Calculated properties

## rhombohedral Ga1 In1 O3 [R32], biaxial ε∥ = -2.25%, (0001) plane
PET-OMat-S (machine-learned potential) results
elastic strain energy: 12.91 meV per atom
avg. in-plane stress (+ = tension): -8.114 GPa

## trigonal Cd3 Mg1 O8 Zn4 [P3m1]
DFT-PBEsol results
lattice parameter along the a axis: 6.719 Å
unit cell dimension c: 5.485 Å
crystal density: 5.816 g/cm3
⟨dNN⟩: 2.003 Å

## tetragonal In1 La1 O4 Sr1 [I4mm]
DFT-PBE results
enthalpy of formation: -2.52 eV atom⁻¹

## rhombohedral Ir3 Ni1 Si4 [R3]
PET-OMat-S (machine-learned potential) results
V/N: 13.1 Å³ per atom

## rhombohedral In3 O6 Sc1 [R-3], R-3-type order, 50% pairs of dissimilar atoms
DFT-PBE results
enthalpy of formation: -2.03 eV atom⁻¹

## hexagonal Mo3 N7 W4 [P-6m2], biaxial ε∥ = +1.2%, (11-20) plane
DFT (r2SCAN) results
strain perpendicular to the (11-20) plane: -0.781 %

## tetragonal Ba1 O6 Sr1 Ti2 [P4/mmm], under biaxial strain of -1.5% in the (110) plane, other dimensions fixed
MACE-MPA-0+D3(BJ) (machine-learned potential) results
elastic strain energy: 7.946 meV per atom
avg. in-plane stress (+ = tension): -7.079 GPa

## monoclinic Ni1 Si4 Ta3 [Pm], biaxial ε∥ = -4.5%, (001) plane
DFT-PBEsol results
longest Ni bond length in the first coordination shell: 3.245 Å
strain perpendicular to the (001) plane: 8.596 %

## monoclinic Ag3 In4 Sn1 [Pm]
DFT-PBE results
DOS within ~0.2 eV of EF: 0.395 states/eV per atom

## orthorhombic Hf1 N3 Ti1 Zr1 [Imm2], biaxial ε∥ = -1.5%, (001) plane
PET-MAD-S 1.6 (machine-learned potential) results
elastic strain energy: 7.200 meV per atom
avg. in-plane stress (+ = tension): -7.011 GPa

## orthorhombic Ni3 Pt1 [Cmmm]
MACE-MPA-0 (machine-learned potential) results
V/N: 12.3 Å³ per atom

## cubic Co1 Fe1 [Pm-3m], 6 GPa
revPBE results
remark: doubtful
avg. Fermi velocity vF: 3.558 10⁵ m/s

## trigonal ordered WS1.25Se0.75 [P3m1], biaxial ε∥ = -3%, (0001) plane
GFN1-xTB (tight binding) results
effective mass of electrons: 0.71 m₀

## cubic ordered Ta0.875Nb0.125 [Im-3m]
DFT-PBEsol results
DOS within ~0.2 eV of EF: 1.409 states/eV per atom

## hexagonal ordered Mo0.5W0.5S2 [P-6m2], biaxial ε∥ = -1%, (0001) plane
GFN1-xTB (tight binding) results
remark: doubtful: it relaxed to a cell whose proportions differ from the given one's by over 8%
elastic strain energy: 2.367 meV per atom
avg. in-plane stress (+ = tension): -2.226 GPa

## orthorhombic ordered TiSi0.5Ge0.5 [Pmmm]
PET-MAD-S 1.6 (machine-learned potential) results
remark: without LO-TO splitting
top zone-centre optical mode: 376 cm-1

## ScGaAl2O6 [R3], +1.5% uniaxial strain along [0001]
DFT-PBEsol results
V/N: 9.6 Å³ per atom

## monoclinic ordered NiSi0.25Ge0.75 [Pm], biaxial ε∥ = -2%, (001) plane
PET-MAD-S 1.6 (machine-learned potential) results
elastic strain energy: 7.057 meV per atom
avg. in-plane stress (+ = tension): -4.420 GPa

## monoclinic O3 Pb2 Sn1 [P21/m], -3.6% uniaxial strain parallel to [100]
HSE06@PBE results
calculated direct band gap: 2.670 eV

## tetragonal Al1 O6 Pb2 Ta1 [P4/mmm], biaxial ε∥ = -1%, (001) plane
DFT (r2SCAN) results
calculated band gap: 1.94 eV

## monoclinic B4 N3 P1 [Cm], applied [010]–[100] shear of +3.6%
DFT-PBEsol results
effective mass of electrons: 0.43 m₀

## monoclinic Al1 As7 In6 [Cm]
DFT-PBEsol results
enthalpy of formation: -0.22 eV atom⁻¹

## orthorhombic ordered In0.5Al0.5N [Pna21]
DFT-PBEsol results
enthalpy of formation: -0.76 eV atom⁻¹

## monoclinic Al1 Ga2 In1 S6 [Cm], -0.75% uniaxial strain parallel to [010]
DFT-PBEsol results
longest Al bond length in the first coordination shell: 2.564 Å
strain averaged over the two transverse directions: 0.218 %

## VPtSi [F-43m]
DFT-PBE results
enthalpy of formation: -0.46 eV atom⁻¹

## monoclinic Mo1 S4 Zr1 [P2/m], 4 GPa
rev-vdW-DF2 results
DOS within ~0.2 eV of EF: 0.566 states/eV per atom

## monoclinic Al2 As1 N1 [Cm]
DFT-PBEsol results
V/N: 15.4 Å³ per atom

## cubic Lu3 S4 Sc1 [Pm-3m]
DFT-PBE results
lattice parameter along the a axis: 5.350 Å
crystal density: 7.569 g/cm3
⟨dNN⟩: 2.675 Å

## half-Heusler LiZnP
DFT-PBEsol results
calculated band gap: 1.14 eV
observed: band gap = 2.04 eV (half-Heusler)

## HfPdSe4 [P2/m]
rev-vdW-DF2 results
lattice parameter along the a axis: 5.881 Å
length of lattice vector b: 3.752 Å
unit cell dimension c: 6.168 Å
crystal density: 7.333 g/cm3
⟨dNN⟩: 2.588 Å
angle between the a and c axes of the conventional cell: 91.53 degrees

## monoclinic K1 S2 Sb1 [C2/c], applied [001]–[010] shear of +3.38%
MACE-MPA-0 (machine-learned potential) results
elastic strain energy: 0.460 meV per atom
shear component of the stress tensor: 0.144 GPa

## tetragonal ordered Hf0.5Zr0.5O2 [P-4m2], biaxial ε∥ = +1.2%, (100) plane
AM05 results
calculated band gap: 4.12 eV